DFT results

Ni3Au2In2 (R-3m)
functional: r²SCAN+rVV10
formation energy: -0.1 eV per atom